Computed values

## Cl₆Pb₂Ra (Immm)
r2SCAN+rVV10 results
magnetization M: 0.00 μ_B/atom

## CaI₃K (Cmcm)
DD-RSH-CAM with spin-orbit coupling results
calculated DD-RSH-CAM direct–fundamental gap difference Eg,dir − Eg: 0.15 eV

## ORb₂Te (Cmc2₁)
r2SCAN with independent particles and HSE06's gap, where absorption reaches 1 per μm results
remark: by direct transitions alone, 0.07 eV above the indirect gap
absorption onset (α = 1 μm⁻¹): 3.13 eV

## S₃SnSr (Pnma)
r2SCAN+rVV10 results
mass density: 4.45 g cm⁻³
energy above the convex hull of competing phases: -23 meV atom⁻¹
E_coh: 4.27 eV per atom

## AgCdI₆Sc (P312)
r2SCAN+rVV10, averaged at 300 K results
average hole effective mass: 0.87 m₀

## Bi₂Li₃S₄Se₂Y (C2/m)
r2SCAN+D4 results
formation energy per atom: -1.27 eV per atom

## Sr2H2IBr (P4/nmm)
r2SCAN+rVV10 results
orientation-averaged dn/dp: 28.15 10⁻³ per GPa
maximum stress-optic coefficient: 12.72 per TPa
max. AOFM for longitudinal acoustic waves: 52.2 10⁻¹⁵ s³/kg
maximum Brillouin figure of merit n⁷p²/(ρv): 345.2 10⁻⁹ m² s/kg

## Br₃RhTe₆ (R3̄c)
G0W0 with spin-orbit coupling results
calculated band gap Eg: 1.50 eV

## GaO₂Pd (R3̄m)
PBEsol results
300 K nanowire resistivity for a square cross section 8 nm on a side: 12.3 μΩ-cm

## Na₂O₁₂Sr₂U₃ (R3̄m)
r2SCAN results
mass density: 7.28 g cm⁻³
energy above the convex hull of competing phases: 44 meV atom⁻¹
E_coh: 6.13 eV per atom

## BBe₂CuS₄ (I4̄)
HSE06 results
calculated band gap Eg: 3.05 eV

## BaAl2Te4 (P4/nbm)
HSE06 results
calculated minimum direct energy gap: 2.26 eV

## Ag₂LuS₄Y (Imm2)
DD-r2SCANH with spin-orbit coupling results
DD-r2SCANH minimum direct gap minus fundamental gap: 1.41 eV

## HfSbTe (Immm), wavelength: 633, thickness: 10
r2SCAN+D4 results
lowest of the three principal plasma energies: 0.92 eV
spectral reflectance at 633 nm: 47 %
−Re(ε)/Im(ε) at a wavelength of 633 nm: 0.00
color coordinate L*: 73
colour coordinate a*: 1
b*: 4

## HfS₅SeZr (Pm)
r2SCAN results
mass density: 4.80 g cm⁻³
energy above the convex hull of competing phases: 21 meV atom⁻¹
E_coh: 5.03 eV per atom

## MgScSn (I4/mmm)
phonons alone in r2SCAN, at 300 K results
electron mean free path λ at 300 K (r2SCAN): 13.5 nm

## GaPS₃Se (P1)
r2SCAN+rVV10 results
hole effective mass in the heaviest direction: 1.46 m₀
energy separation to the next band at the valence band maximum: 0.82 eV
closest approach in energy of the next band to the lowest conduction band in the vicinity of the CBM: 0.74 eV
smallest energy separation to the next band among states near the valence band maximum: 0.63 eV
energy separation between the CBM and the opposite-spin conduction band edge: 0.00 eV
abs(Ev↑ − Ev↓): 0.00 eV

## Al₃Ir (Pm3̄n)
anisotropic Eliashberg theory in PBEsol results
Tc obtained by solving the anisotropic Eliashberg equations: 0.0 K

## AuScO2 (P63/mmc)
r2SCAN results
hole effective mass in the heaviest direction: 3.71 m₀
energy separation to the next band at the valence band maximum: 0.23 eV
closest approach in energy of the next band to the lowest conduction band in the vicinity of the CBM: 0.83 eV
smallest energy separation to the next band among states near the valence band maximum: 0.00 eV
energy separation between the CBM and the opposite-spin conduction band edge: 0.00 eV
abs(Ev↑ − Ev↓): 0.00 eV

## Hg2TaOF4 (P-1)
HSE06 results
calculated minimum direct energy gap: 2.30 eV

## As₂Au₂Hg (Cmcm)
r2SCAN+rVV10 results
mass density: 10.27 g cm⁻³
E_coh: 2.89 eV per atom

## CFN₂Sc (Pmmm)
r2SCAN results
static relative permittivity: 11.5

## 6R-PbI2 (R-3m)
HSE06 results
calculated minimum direct energy gap: 2.91 eV
lab value: PbI2 (P-3m1): band gap = 2.53 eV (low temperature, exciton energy plus binding energy, exciton spectroscopy)

## N₃SrW (P1)
PBEsol results
formation energy per atom: -0.76 eV per atom